Formula & Space group & Case & Method & Remark & Result \\
\hline
ScInAl2S6 & R3 & Hg substituting for Al (site 2 of 2), 25% Hg & r²SCAN & doubtful & ⟨d_NN⟩ (dopant site, 6-fold coordination) 2.748 Å \\
NbWO₄ & P6̄m2, no. 187 & Bi_Nb center, 1 in every 4 substituted & PBE+D3(BJ) & - & ⟨d_NN⟩ (dopant site, 6-fold coordination) 2.584 Å; relative change in volume per atom 11.26 % \\
Li2TaNbO6 & R-3 & Hf substituting for Ta, 1 in 4 & PBEsol & - & ⟨d_NN⟩ (dopant site, 6-fold coordination) 2.055 Å; relative change in volume per atom 0.985 % \\
Sc₄InAl₂GaN₈ & P2/m, no. 10 & Si_Al center, 1 in every 4 substituted & PBEsol & doubtful: the cells may differ in a second way, such as a distortion that only some of them made, so their differences needn't come from the stated change & ⟨d_NN⟩ (dopant site, 6-fold coordination) 2.035 Å \\
Sn₄SeTe₃ & C2/m, no. 12 & Al_Sn center (next to 2 Se and 4 Te), 6.25% Al-doped & PBEsol & - & ⟨d_NN⟩ (dopant site, 6-fold coordination) 2.867 Å \\
rutile GeO₂ & - & Sb_Ge center, 1 in every 8 substituted & PBEsol & doubtful & ⟨d_NN⟩ (dopant site, 6-fold coordination) 2.026 Å \\
Ta₃Nb₃CN₅ & P4mm, no. 99 & Se_N center (site 4 of 5), 10% Se-doped & PBEsol & - & ⟨d_NN⟩ (dopant site, 6-fold coordination) 2.837 Å; relative change in volume per atom 13.58 % \\
Ta₂W₄CN₅ & Cm, no. 8 & O_N center (site 2 of 5), 20% O-doped & r²SCAN & doubtful: the result may have an error that comes from the set-up or the analysis & ⟨d_NN⟩ (dopant site, 6-fold coordination) 2.259 Å \\